Task: estimate the r²SCAN+rVV10 result for a free-standing (100) film of 6 cation layers cut from monoclinic (P21/c) ZrO2 (with 2 × (O replaced by NH) on each face per 28 Å² cell) (remark: not checked against measurements).
Answer: surface energy σ (mean of both faces, relative to the crystal and free NH3 and H2O at 0 K) 2.98 J/m2, relative energy (references: monoclinic P21/c bulk, free NH3 and free H2O, 0 K) 857.5 meV per cation and energy per O-to-NH exchange on the clean film by reaction with NH3 and loss of H2O (products minus reactants) 0.886 eV

Q: What does optB88-vdW//rev-vdW-DF2 give for the (001) surface of NiSi (Pnma) (outer planes as cut: Si/Ni/Ni/Si at depths of 0.0/0.6/1.3/1.9 Å, axes: 5.2 × 3.4 × 5.6 Å) (remark: not checked against measurements)?
A: The surface energy σ is 1.95 J/m2.